Calculations on Mg2MnCdSeTe3 (Pm) with DFT-PBEsol (remark: not the ground state) yield a magnetic moment of 0.6 μB per atom.
Calculations on monoclinic FeMn3Pd3 (Cm, No. 8) with PET-OMat-S (machine-learned potential) (remark: not the ground state) yield a V/N of 14 A^3/atom.
Calculations on ZrRuFeSn (F-43m) (on the lattice of ZrRuFeGe) with DFT (r2SCAN) yield a maximum atom-resolved spin moment of 0.001 Bohr magnetons, a Poisson's ratio (Hill) of 0.290, a polycrystalline longitudinal sound velocity of 6.845 km s⁻¹, a speed of sound (shear waves, polycrystal) of 3.724 km s⁻¹ and a Debye temperature Θ_D from the average sound velocity of 508.5 K.
Calculations on tetragonal TaNbFe4Pt2 (P4/mmm, No. 123) (ferromagnetic) with SCAN+rVV10 yield a calculated bandgap energy of 0.0 eV.
With DFT-PBEsol, we obtain for orthorhombic CsAg2Br3 (Cmcm, No. 63) a min. optical phonon freq. at Γ (imag. as negative) of 13.33 cm⁻¹, an average high-frequency dielectric constant of 3.721 and a directionally averaged long-wavelength refractive index of 1.929.
Calculations on tetragonal FeNi4Zn2Sn (P4/mmm, No. 123) with PBEsol+SOC (remark: not the ground state) yield a magnetic moment of 0.4 μB per atom.
Calculations on orthorhombic Y4CdAuZn2 (Pmm2, No. 25) ((100) biaxial strain, ε = +1.5%) with DFT (r2SCAN) yield a calculated bandgap energy of 0.0 eV.
Calculations on orthorhombic CoC4N2H4Br2 (Cmmm, No. 65) (cell parameters taken from CoC4N2H4Cl2) with rVV10 yield an avg. NN distance r_NN of 1.412 Å and a mean distance d_avg of the 2 nearest atoms from the Br site of 2.537 Å.
Calculations on orthorhombic CaMgLa2O5 (Immm, No. 71) with hybrid DFT (HSE06) yield a calculated bandgap energy of 4.2 eV.
Calculations on MnSnSb2O8 (Cmmm) with DFT (r2SCAN) (remark: not the ground state) yield a V/N of 12 A^3/atom.
Calculations on hexagonal Ag6ZnGa (P-6m2, No. 187) with SOGGA11 yield a V/N of 18 A^3/atom.
With DFT (LDA), we obtain for rhombohedral Pd2Se3 (R-3, No. 148) a density of states within about 0.2 eV of the Fermi energy of 0.532 states/eV per atom.
Calculations on Ag2CdS2 (P21/c) with DFT (r2SCAN) yield an arithmetic mean of the Voigt and Reuss shear moduli of 8.60 GPa, an isotropic Young's modulus in the Voigt–Reuss–Hill (VRH) scheme of 24.76 GPa, a Poisson's ratio (Hill) of 0.439, a polycrystalline longitudinal sound velocity of 3.540 km s⁻¹ and a speed of sound (shear waves, polycrystal) of 1.167 km s⁻¹.
Calculations on LaCuSe (P4/nmm) with DFT (r2SCAN) yield a crystallographic density D_x of 6.153 g/cc, an avg. NN distance r_NN of 2.945 Å, a unit-cell parameter a of 4.812 Å, a c of 6.561 Å and a mean distance d_avg of the 10 nearest atoms from the Cu site of 3.186 Å.
With revTPSS, we obtain for tetragonal Pb4CdS4Te (I4/m, No. 87) (remark: doubtful: it includes the strain energy of another functional's geometry) a ΔH_f of -0.5 eV atom⁻¹.
With DFT (LDA), we obtain for GeF4 (C2/c) (remark: doubtful: it includes the strain energy of another functional's geometry) a ΔH_f of -2.5 eV atom⁻¹.